* BaFeF<sub>6</sub> (I4/mmm): r2SCAN+U mean Bader basin volume V<sub>Bader</sub> of Ba 26.5 Å3, mean Bader basin volume V<sub>Bader</sub> of Fe 6.3 Å3, mean Bader basin volume V<sub>Bader</sub> of F 16.7 Å3
* Er<sub>3</sub>Pt<sub>4</sub> (R-3): r²SCAN unscreened free-carrier plasma energy ħω_p 3.05 eV, lowest unscreened intraband plasma energy over electric-field directions 2.92 eV, energy of the lowest-lying plasmon 13.05 eV, LSPR quality factor −ε′/ε″ (λ = 633 nm) 0.06, opaque-surface solar absorptance α<sub>sol</sub> 41 %, visible light transmittance of a 10 nm film 23 %
* BiCd<sub>2</sub>PaO<sub>6</sub> (R3): r²SCAN atomic volume 15.0 Å3/atom
* Y<sub>2</sub>NiPt (P2<sub>1</sub>/m): r²SCAN DOS at the Fermi level (SOC included) 0.65 per eV per atom, cohesive energy with SOC 5.30 eV/atom